HISS run on (11-20)-oriented NRhTi2 surface [R-3m, #166], 7.3 Å thick film finished: vacuum work function = 3.45 eV
DFT-LDA run on (100)-oriented As2Mg2Pd3 surface [C2/m, #12], 9.5 Å thick film finished: vacuum work function = 4.79 eV
r2SCAN meta-GGA run on HfNbS6Zr, nanosheet finished: vacuum work function = 5.48 eV
r2SCAN meta-GGA run on (10-10)-oriented AlCu2Hf surface [P63/mmc, #194], 10.8 Å thick film finished: vacuum work function = 3.86 eV
SOGGA run on (11-20)-oriented Ir2NiPd surface [R-3m, #166], 8.1 Å thick film finished: vacuum work function = 4.85 eV
vdW-DF run on (11-20)-oriented GeNi3Si surface [P-6m2, #187], 7.6 Å thick film finished: vacuum work function = 4.64 eV
mBEEF run on Mg3Sc3Y, thin film exposing the (0001) face, thickness ≈ 13 Å, indices referred to the ordered cell finished: vacuum work function = 3.80 eV
r2SCAN meta-GGA run on (100)-oriented CHfTi2 surface [Cmmm, #65], 4.6 Å thick film finished: vacuum work function = 3.99 eV
EV93 run on (001)-oriented Mo4TaTi2W2 surface [C2/m, #12], 20.1 Å thick film finished: vacuum work function = 4.02 eV
GGA-PBEsol run on CdLi2Sb, thin film exposing the (110) face, approximately 7 Å thick, with Zn on the outermost Cd sites finished: vacuum work function = 3.91 eV
HSE06 hybrid DFT run on (010)-oriented Ge2ScY surface [Pmc21, #26], 16.7 Å thick film finished: vacuum work function = 3.55 eV
optPBE-vdW run on (11-20)-oriented HfP2Sc surface [R-3m, #166], 12.9 Å thick film finished: vacuum work function = 4.10 eV